Relaxed structures from a DFT study of the reaction Hf-O + NH3 → Hf-NH2 + H-O of one molecule with one Hf-O bond in amorphous Hf2Si2O5N2

They can include metastable forms, forms that only their symmetry keeps from distorting, and reference structures, such as a clean host or a free molecule. Many lattices were held, and may come from another functional. Learned potentials proposed many of the starting structures, and made any amorphous part.

A cell of the film after the reaction (3 H, 20 Hf, 21 N, 50 O and 20 Si atoms), relaxed in r2SCAN+rVV10:
114
Lattice="11.173 -0.1768 -0.0694 -0.1798 10.9036 -0.0753 -0.0705 -0.0753 11.4822" pbc="T T T"
Si 7.098 10.226 -0.089
O 7.728 0.879 0.145
O 3.355 8.73 0.346
O 4.851 5.008 0.516
O 9.629 6.186 0.537
N 5.779 7.54 0.594
Hf 9.814 8.315 0.741
O 4.113 0.329 1.027
O 0.734 4.682 1.033
N 6.603 3.294 1.099
O 10.35 10.219 1.06
Hf 3.842 6.714 1.167
Si 7.507 1.93 1.408
O 6.868 9.861 1.548
O 1.358 1.481 1.713
Si 6.707 8.215 1.807
O 9.021 2.186 1.976
O 0.043 7.64 2.083
O 8.269 7.757 2.065
Si 0.379 0.248 2.176
O 3.199 4.935 2.245
Hf 1.86 3.487 2.384
Hf 10.512 5.48 2.383
Hf 5.043 3.936 2.506
O 3.621 2.419 2.589
O 6.649 1.314 2.661
Hf 3.187 0.458 2.784
N 1.254 10.125 2.93
O 5.81 5.721 2.961
N 3.196 7.552 2.966
O 8.737 5.2 3.063
Si 9.946 2.284 3.282
N 11.012 3.583 3.268
O 10.751 0.791 3.396
N 6.187 8.265 3.442
Hf 1.333 8.072 3.636
Hf 6.322 10.604 3.632
N 4.286 9.991 3.679
Si 4.487 8.231 3.785
Hf 7.415 6.408 3.864
O 2.169 3.677 4.42
O 5.41 3.595 4.457
O 8.055 10.582 4.515
N 0.137 6.4 4.578
O 9.186 2.211 4.719
O 10.738 8.749 4.678
N 2.652 0.875 4.915
Hf 0.595 10.724 4.999
O 8.782 7.007 5.336
Hf 0.18 4.352 5.428
O 4.361 7.888 5.391
O 1.966 9.216 5.401
O 5.638 0.738 5.537
Si 8.954 0.765 5.524
Si 2.29 2.409 5.461
Si 10.349 7.384 5.48
Hf 3.776 10.137 5.693
Si 5.704 4.392 5.797
N 6.811 5.695 5.812
O 0.75 2.449 6.012
N 10.319 0.102 6.242
O 4.388 5.335 6.383
O 3.254 2.952 6.648
O 7.901 1.312 6.658
O 1.762 5.17 6.661
Si 6.278 1.531 6.837
O 5.446 9.363 6.865
N 5.956 3.228 7.043
Hf 5.618 7.292 7.002
Si 3.178 4.499 7.083
N 10.235 4.656 7.059
Hf 8.468 5.854 7.26
N 10.325 7.404 7.261
O 3.513 0.006 7.608
H 8.852 1.69 7.654
Si 10.665 0.383 7.863
O 7.566 7.797 7.882
Hf 0.601 6.164 8.022
O 1.113 0.479 8.134
O 9.741 1.732 8.165
O 6.009 0.839 8.276
O 6.253 5.689 8.422
Si 6.404 4.021 8.514
O 8.045 3.963 8.467
O 1.88 7.585 8.589
Hf 4.897 10.064 8.648
O 3.312 4.575 8.677
O 9.821 10.206 8.768
Si 2.563 0.523 8.859
O 4.973 7.891 8.883
Hf 9.353 8.352 8.904
Hf 10.148 3.47 9.156
O 3.163 1.954 9.298
O 8.916 6.287 9.489
N 0.457 5.033 9.694
Si 3.658 3.414 9.785
N 5.429 3.524 9.879
N 2.884 10.222 9.906
N 0.113 2.171 10.187
Hf 6.443 7.403 10.203
Hf 1.771 8.222 10.394
H 10.733 1.246 10.545
O 10.874 8.149 10.456
N 5.529 9.941 10.625
H 0.904 2.336 10.802
O 9.155 3.823 10.842
Si 8.769 5.356 10.847
N 8.022 8.817 10.769
O 2.606 3.754 11.005
O 7.115 5.428 10.976
Si 1.448 4.994 11.077
Si 6.032 4.188 11.345
N 2.221 6.464 11.315
Si 3.932 10.058 11.299

A cell of the film with the gas or its products, at a minimum along the reaction's path (3 H, 20 Hf, 21 N, 50 O and 20 Si atoms), relaxed in r2SCAN+rVV10:
114
Lattice="11.173 -0.1768 -0.0694 -0.1798 10.9036 -0.0753 -0.0705 -0.0753 11.4822" pbc="T T T"
Si 7.191 10.227 -0.098
O 7.748 0.898 0.125
O 3.431 8.68 0.3
O 4.897 5.032 0.489
O 9.648 6.157 0.472
N 5.821 7.549 0.631
Hf 9.803 8.327 0.719
O 4.175 0.246 0.983
O 0.685 4.621 0.985
O 10.331 10.239 1.012
N 6.621 3.299 1.076
Hf 3.864 6.693 1.17
Si 7.507 1.925 1.403
O 7.003 9.868 1.536
O 1.371 1.526 1.581
Si 6.765 8.246 1.823
O 9.009 2.193 1.999
O 0.068 7.645 1.993
Si 0.417 0.289 2.052
O 8.309 7.71 2.064
O 3.222 4.94 2.223
Hf 1.884 3.475 2.303
Hf 10.528 5.488 2.321
O 3.659 2.406 2.531
Hf 5.065 3.945 2.483
Hf 3.272 0.443 2.744
O 6.645 1.301 2.651
N 1.303 10.154 2.771
O 5.819 5.748 2.926
N 3.276 7.615 2.934
O 8.771 5.172 3.046
Si 10.001 2.316 3.242
N 11.07 3.605 3.187
O 10.813 0.825 3.317
Hf 1.379 8.096 3.52
N 6.274 8.316 3.46
N 4.378 10.053 3.721
Hf 6.436 10.665 3.75
Hf 7.443 6.391 3.826
Si 4.566 8.297 3.772
O 5.416 3.623 4.432
O 2.186 3.674 4.352
N 0.179 6.419 4.501
O 10.734 8.773 4.613
O 8.378 -0.092 4.653
O 9.397 2.366 4.755
N 2.644 0.894 4.901
Hf 0.582 10.744 4.853
O 1.98 9.265 5.137
Hf 0.181 4.34 5.335
O 8.826 6.995 5.292
O 4.46 7.869 5.346
Si 2.323 2.447 5.436
Si 10.4 7.389 5.415
O 5.813 0.781 5.579
Si 9.1 0.964 5.642
Hf 3.782 10.187 5.733
Si 5.693 4.407 5.785
N 6.822 5.702 5.777
O 0.824 2.575 6.061
N 10.497 0.271 6.269
O 4.392 5.368 6.377
O 3.296 3.006 6.604
O 1.763 5.231 6.638
H 2.751 7.916 6.588
O 8.093 1.555 6.749
O 5.606 9.405 6.8
Si 6.462 1.595 6.874
N 5.943 3.251 7.033
N 10.194 4.629 6.995
Hf 5.692 7.333 6.958
Si 3.173 4.536 7.069
Hf 8.47 5.888 7.182
N 10.406 7.408 7.196
N 2.914 8.703 7.213
H 1.983 9.029 7.467
O 3.794 0.327 7.589
O 7.637 7.783 7.841
Si 10.873 0.362 7.907
Hf 0.549 6.082 8.036
H 3.274 8.294 8.077
O 1.295 0.165 8.19
O 6.261 0.876 8.322
O 7.991 4.015 8.396
O 6.222 5.732 8.398
Si 6.35 4.075 8.485
Hf 5.079 10.133 8.576
O 9.794 10.181 8.611
O 10.668 1.744 8.681
O 3.294 4.584 8.668
Si 2.739 0.512 8.837
O 5.036 7.934 8.836
Hf 9.975 3.501 8.855
O 1.802 7.341 8.862
Hf 9.398 8.339 8.867
O 3.058 1.99 9.372
O 9.061 6.209 9.389
N 0.41 4.842 9.646
Si 3.64 3.439 9.793
N 3.066 10.173 9.814
N 5.417 3.544 9.86
Hf 6.435 7.467 10.236
O 10.856 8.178 10.457
Hf 1.733 8.187 10.553
N 5.646 9.857 10.593
O 9.19 3.757 10.705
N 8.082 8.797 10.738
Si 8.833 5.306 10.764
O 7.173 5.424 10.906
O 2.625 3.787 11.035
Si 1.393 4.941 11.041
Si 4.039 9.993 11.235
Si 6.072 4.201 11.315
N 2.132 6.425 11.409

A cell of the film with the gas or its products, at a minimum along the reaction's path (3 H, 20 Hf, 21 N, 50 O and 20 Si atoms), relaxed in r2SCAN+rVV10:
114
Lattice="11.173 -0.1768 -0.0694 -0.1798 10.9036 -0.0753 -0.0705 -0.0753 11.4822" pbc="T T T"
Si 7.179 10.279 -0.116
O 7.879 0.912 0.133
O 3.425 8.748 0.349
O 4.879 5.013 0.429
O 9.652 6.16 0.513
N 5.854 7.561 0.51
Hf 9.799 8.362 0.764
O 3.962 0.39 0.935
O 0.743 4.71 0.937
N 6.604 3.273 1.04
Hf 3.898 6.732 1.081
O 10.333 10.244 1.121
Si 7.537 1.934 1.38
O 7.032 9.869 1.518
O 1.348 1.52 1.686
Si 6.765 8.235 1.734
O 9.002 2.239 2.042
O 0.094 7.668 2.038
O 8.296 7.694 2.046
Si 0.398 0.286 2.187
O 3.219 4.977 2.16
Hf 1.89 3.517 2.283
Hf 10.544 5.512 2.338
Hf 5.07 3.964 2.433
O 3.652 2.461 2.543
O 6.633 1.282 2.577
Hf 3.229 0.496 2.752
O 5.789 5.784 2.856
N 3.249 7.607 2.888
N 1.288 10.158 2.916
O 8.781 5.193 3.056
N 11.086 3.624 3.167
Si 10.011 2.337 3.271
O 10.795 0.843 3.414
N 6.255 8.315 3.365
Hf 1.392 8.11 3.592
N 4.382 10.078 3.604
Hf 6.459 10.634 3.631
Si 4.554 8.322 3.665
Hf 7.415 6.408 3.782
O 5.597 3.6 4.336
O 2.209 3.687 4.346
N 0.169 6.422 4.539
O 8.36 -0.03 4.59
O 10.789 8.79 4.664
O 9.417 2.426 4.794
N 2.701 0.874 4.88
Hf 0.653 10.739 5.012
O 8.786 7.079 5.22
Hf 0.163 4.313 5.336
O 4.478 8.015 5.265
Si 2.33 2.412 5.375
Si 10.366 7.405 5.411
O 2.055 9.228 5.383
O 5.782 0.764 5.528
Si 9.08 0.982 5.624
Hf 3.901 10.181 5.642
Si 5.739 4.406 5.699
N 6.799 5.757 5.756
O 0.809 2.481 5.954
O 4.348 5.246 6.166
N 10.427 0.244 6.291
O 3.287 2.881 6.59
O 1.755 5.129 6.612
H 2.987 6.999 6.599
O 8.05 1.543 6.726
Si 6.421 1.6 6.818
O 5.54 9.42 6.849
N 5.953 3.273 6.973
Si 3.192 4.43 6.963
N 10.198 4.691 6.97
Hf 5.613 7.381 6.958
Hf 8.452 5.977 7.132
N 10.298 7.386 7.177
N 3.485 7.304 7.434
O 3.649 0.02 7.573
H 2.99 8.141 7.75
Si 10.787 0.391 7.923
O 7.652 7.788 7.88
Hf 0.577 6.155 7.952
O 1.201 0.191 8.192
H 3.37 6.661 8.221
O 6.137 0.923 8.257
Si 6.328 4.093 8.435
O 7.975 4.107 8.371
O 6.101 5.745 8.391
O 10.625 1.817 8.627
O 3.332 4.543 8.565
O 1.421 7.794 8.703
Hf 5.057 10.155 8.672
O 9.714 10.248 8.678
Si 2.66 0.431 8.815
Hf 9.964 3.579 8.809
Hf 9.432 8.378 8.896
O 5.264 8.083 8.976
O 3.106 1.92 9.26
O 8.911 6.314 9.502
N 0.404 4.963 9.579
Si 3.639 3.386 9.706
N 5.41 3.505 9.803
N 2.986 10.147 9.848
Hf 6.639 7.318 10.148
O 10.833 8.241 10.538
Hf 1.711 8.305 10.519
O 9.256 3.773 10.688
N 8.071 8.85 10.73
N 5.575 10.181 10.681
Si 8.841 5.298 10.815
O 2.59 3.767 10.909
O 7.175 5.326 10.918
Si 1.426 4.995 10.964
N 2.246 6.467 11.184
Si 6.038 4.145 11.271
Si 3.985 10.086 11.274

A cell of the film after the reaction (3 H, 20 Hf, 21 N, 50 O and 20 Si atoms), relaxed in r2SCAN+rVV10:
114
Lattice="11.173 -0.1768 -0.0694 -0.1798 10.9036 -0.0753 -0.0705 -0.0753 11.4822" pbc="T T T"
O 7.83 0.963 0.159
O 3.491 8.69 0.285
O 4.861 5.015 0.499
O 9.612 6.174 0.531
N 5.895 7.571 0.556
Hf 9.785 8.388 0.735
O 0.687 4.708 0.988
O 4.039 0.225 1.1
N 6.552 3.267 1.133
Hf 3.898 6.732 1.095
O 10.341 10.276 1.071
Si 7.475 1.914 1.458
O 7.075 9.907 1.496
O 1.36 1.553 1.673
Si 6.809 8.301 1.755
O 0.066 7.676 1.994
Si 0.4 0.321 2.14
O 8.943 2.236 2.105
O 8.328 7.738 2.092
O 3.191 4.997 2.246
Hf 1.856 3.53 2.32
Hf 10.481 5.531 2.363
Hf 5.029 3.989 2.516
O 3.631 2.456 2.596
O 6.59 1.255 2.672
Hf 3.229 0.501 2.862
O 5.747 5.821 2.933
N 3.23 7.675 2.856
N 1.274 10.181 2.873
O 8.718 5.221 3.104
N 11.043 3.652 3.184
Si 9.989 2.356 3.291
O 10.79 0.864 3.392
N 6.266 8.412 3.376
Hf 1.336 8.12 3.522
Si 4.567 8.374 3.586
Hf 7.38 6.45 3.846
N 4.326 10.059 3.837
Hf 6.418 10.696 3.853
O 2.126 3.643 4.386
O 5.473 3.641 4.439
N 0.135 6.446 4.521
O 10.68 8.789 4.603
O 8.39 0.02 4.668
O 9.454 2.463 4.836
Hf 0.547 10.713 4.947
N 2.581 0.864 5.013
H 3.979 6.768 4.989
O 4.573 7.538 5.059
O 8.764 7.074 5.289
O 1.92 9.173 5.28
Hf 0.123 4.344 5.365
Si 10.347 7.416 5.424
Si 2.266 2.434 5.499
O 5.831 0.839 5.591
Si 9.106 1.044 5.691
Si 5.717 4.413 5.804
N 6.795 5.734 5.819
Hf 3.691 10.047 5.835
O 0.796 2.635 6.17
N 10.477 0.313 6.32
O 4.357 5.343 6.333
O 3.292 2.991 6.621
O 1.756 5.248 6.628
H 2.734 7.67 6.576
O 5.597 9.374 6.708
O 8.097 1.635 6.793
Si 6.458 1.626 6.892
N 10.165 4.712 7.011
N 5.931 3.278 7.069
Si 3.148 4.523 7.065
Hf 5.504 7.343 7.073
N 3.466 8.13 7.112
Hf 8.423 5.988 7.185
N 10.335 7.436 7.202
O 3.734 0.179 7.634
O 7.626 7.806 7.931
Si 10.845 0.416 7.96
Hf 0.56 6.165 8.002
H 3.029 8.209 8.027
O 1.247 0.181 8.24
O 6.239 0.868 8.303
O 7.964 4.105 8.44
Si 6.322 4.096 8.525
O 6.108 5.75 8.475
Hf 5.091 10.119 8.632
O 10.671 1.816 8.707
O 3.279 4.592 8.662
O 9.729 10.266 8.659
Hf 9.964 3.571 8.842
O 1.62 7.627 8.777
Si 2.695 0.478 8.878
Hf 9.404 8.409 8.899
O 5.222 8.057 9.01
O 3.056 1.976 9.338
O 8.867 6.329 9.536
N 0.379 4.961 9.629
Si 3.605 3.43 9.785
N 5.381 3.514 9.878
N 3.014 10.18 9.884
Hf 6.647 7.316 10.182
O 10.842 8.231 10.501
Hf 1.733 8.282 10.551
N 5.596 10.187 10.646
O 9.248 3.771 10.721
N 8.081 8.876 10.721
Si 8.82 5.293 10.836
O 2.566 3.79 11.005
Si 1.38 5.003 11.027
O 7.157 5.309 10.971
Si 6.02 4.137 11.348
N 2.188 6.465 11.305
Si 4.03 10.065 11.287
Si 7.119 10.235 11.363

A cell of the film with the gas or its products, at a minimum along the reaction's path (3 H, 20 Hf, 21 N, 50 O and 20 Si atoms), relaxed in r2SCAN+rVV10:
114
Lattice="10.8604 -0.0117 -0.0561 -0.0153 11.3344 -0.1012 -0.0542 -0.1021 10.9051" pbc="T T T"
Hf 5.577 2.954 0.138
Hf 2.598 7.004 0.059
N 9.326 4.844 0.224
O 7.521 9.872 0.173
Si 5.967 10.65 0.181
O 3.42 3.244 0.322
Hf 9.398 11.021 0.452
H 1.458 1.052 0.579
O 7.51 7.016 0.584
O 0.966 5.919 0.759
H 1.654 10.821 0.949
Hf 10.452 3.317 1.028
Si 0.024 7.252 1.081
Hf 5.552 6.038 1.171
N 1.793 0.458 1.33
H 2.804 0.613 1.327
Si 8.563 5.861 1.288
O 10.055 1.316 1.436
O 7.155 2.651 1.542
O 1.231 8.287 1.553
N 5.752 10.437 1.843
O 4.384 1.312 2.042
O 1.323 2.867 2.037
N 5.099 4.144 2.05
O 3.592 6.482 1.989
O 9.193 9.929 2.14
N 9.665 6.894 2.155
O 7.436 5.185 2.284
Hf 7.263 9.198 2.285
Hf 3.302 3.027 2.389
Si 6.632 3.728 2.613
O 3.266 10.164 2.717
Si 4.518 11.195 2.694
O 9.985 3.888 2.87
O 6.206 7.493 2.908
Hf 0.705 1.276 3.282
Hf 1.802 8.992 3.399
O 0.645 10.628 3.369
Si 3.2 6.026 3.541
O 2.87 4.484 3.67
Si 9.797 7.2 3.843
O 7.321 10.3 3.936
O 2.644 1.531 3.965
O 1.971 6.981 3.997
O 8.302 7.947 4.137
O 6.576 3.503 4.216
Hf 9.545 10.223 4.193
O 4.803 0.228 4.422
Si 10.25 4.238 4.424
Si 6.824 7.25 4.421
N 10.781 8.464 4.404
N 9.923 0.941 4.459
O 4.423 6.412 4.573
N 10.234 5.876 4.769
O 0.738 3.359 4.939
O 7.258 5.83 4.984
O 3.436 8.821 5.15
N 8.989 3.538 5.333
Si 3.526 1.082 5.366
Si 7.436 4.269 5.392
Si 8.986 1.833 5.5
O 5.981 8.139 5.523
O 7.426 1.386 5.552
Si 4.42 7.578 5.729
Hf 6.457 11.075 5.736
O 2.504 11.218 5.829
O 3.272 2.721 5.982
Hf 0.813 6.956 5.98
O 8.525 10.241 6.008
Si 1.835 3.627 6.164
N 2.051 5.303 6.37
Si 2.794 9.709 6.481
O 4.822 1.078 6.569
N 1.505 8.694 6.907
N 6.888 4.073 6.963
O 9.578 1.5 7.09
N 4.037 7.013 7.263
Hf 5.206 2.924 7.432
N 4.132 9.85 7.495
N 1.232 2.986 7.64
Si 3.046 5.725 7.698
O 10.81 6.718 7.824
Hf 8.884 10.773 7.815
N 6.863 0.084 7.956
Si 10.573 2.462 8.038
O 3.946 4.364 7.993
O 0.16 10.641 7.95
O 9.541 3.713 8.401
Si 7.851 4.094 8.39
O 9.135 8.965 8.57
O 6.484 8.092 8.699
Hf 0.423 8.566 8.708
O 8.219 5.661 8.818
Hf 4.361 0.05 8.927
Hf 4.571 8.303 8.921
O 4.29 2.198 9.072
N 6.964 2.808 9.146
Si 0.801 0.101 9.314
O 2.368 0.333 9.34
Si 7.134 1.113 9.303
N 2.216 5.604 9.273
O -0.01 1.501 9.397
Hf 2.523 3.479 9.429
Hf 10.652 5.405 9.585
Hf 8.08 7.505 9.564
O 2.214 8.373 9.701
O 8.605 0.533 9.818
N 4.68 9.914 10.168
O 0.71 3.66 10.337
N 10.221 7.406 10.363
O 0.132 10.425 10.383
N 6.005 0.776 10.513
O 5.834 4.757 10.551
O 4.505 7.047 10.632

A cell of the film after the reaction (3 H, 20 Hf, 21 N, 50 O and 20 Si atoms), relaxed in r2SCAN+rVV10:
114
Lattice="10.8604 -0.0117 -0.0561 -0.0153 11.3344 -0.1012 -0.0542 -0.1021 10.9051" pbc="T T T"
Hf 5.538 3.022 0.015
Hf 2.53 6.965 0.044
O 3.404 3.207 0.249
N 9.254 4.831 0.193
O 7.51 9.85 0.159
Si 5.958 10.61 0.158
Hf 9.42 11.074 0.493
H 1.748 1.345 0.606
O 7.461 7.023 0.584
O 0.894 5.861 0.745
Si 10.822 7.191 0.999
Hf 10.44 3.372 1.053
Hf 5.486 6.032 1.159
H 2.436 0.043 1.287
Si 8.5 5.837 1.27
N 2.074 0.974 1.493
O 10.043 1.381 1.464
O 1.184 8.219 1.517
O 6.973 2.504 1.63
N 5.727 10.35 1.821
N 5.029 4.11 1.955
O 3.534 6.45 1.967
H 5.672 1.508 2.135
N 9.599 6.878 2.136
O 9.179 9.912 2.12
O 1.211 3.099 2.196
O 7.357 5.139 2.236
Hf 7.277 9.136 2.246
O 4.695 1.304 2.285
Hf 3.214 2.893 2.298
Si 6.531 3.718 2.605
O 3.218 10.112 2.655
Si 4.521 11.027 2.762
O 9.798 3.944 2.862
O 6.163 7.456 2.882
Hf 0.728 1.305 3.256
Hf 1.727 8.95 3.339
O 0.634 10.634 3.27
Si 3.154 5.953 3.516
O 2.927 4.393 3.631
Si 9.744 7.188 3.824
O 7.323 10.278 3.902
O 2.698 1.492 3.976
O 1.92 6.919 3.963
O 8.247 7.925 4.115
O 6.482 3.511 4.212
Hf 9.529 10.238 4.163
N 9.911 0.932 4.441
Si 10.172 4.234 4.403
Si 6.768 7.229 4.403
N 10.744 8.454 4.355
O 4.762 0.016 4.483
O 4.371 6.395 4.545
N 10.173 5.872 4.766
O 0.681 3.357 4.904
O 7.21 5.814 4.969
O 3.359 8.801 5.131
N 8.932 3.517 5.33
Si 3.498 1.039 5.389
Si 7.381 4.252 5.381
O 7.392 1.354 5.516
Si 8.954 1.808 5.478
O 5.918 8.132 5.491
Si 4.353 7.562 5.696
Hf 6.461 11.023 5.733
O 2.441 11.212 5.849
Hf 0.778 6.931 5.947
O 3.226 2.69 6.01
O 8.526 10.23 6.001
Si 1.783 3.605 6.135
N 2.01 5.277 6.34
O 4.817 1.064 6.53
Si 2.726 9.691 6.47
N 1.427 8.685 6.877
N 6.837 4.064 6.954
O 9.543 1.465 7.073
N 3.971 7.005 7.235
Hf 5.148 2.922 7.377
N 4.052 9.839 7.501
N 1.174 2.966 7.608
Si 2.99 5.708 7.675
O 10.778 6.687 7.793
Hf 8.878 10.759 7.821
N 6.851 0.054 7.955
Si 10.528 2.43 8.026
O 3.899 4.356 7.98
O 0.152 10.608 8.069
O 9.5 3.69 8.373
Si 7.816 4.082 8.373
O 9.103 8.939 8.558
O 6.426 8.049 8.683
Hf 0.39 8.529 8.69
O 8.196 5.652 8.786
Hf 4.322 0.034 8.931
Hf 4.507 8.279 8.907
O 4.29 2.195 9.032
N 6.955 2.786 9.14
N 2.152 5.577 9.245
Si 7.109 1.086 9.307
O 10.808 1.48 9.335
Si 0.797 0.108 9.415
O 2.357 0.397 9.377
Hf 2.458 3.443 9.379
Hf 10.594 5.378 9.545
Hf 8.031 7.495 9.549
O 2.183 8.34 9.675
O 8.579 0.504 9.829
N 4.665 9.888 10.148
O 0.671 3.64 10.315
N 10.184 7.372 10.333
N 5.967 0.765 10.523
O 5.848 4.803 10.492
O 0.187 10.491 10.534
O 4.437 7.02 10.617
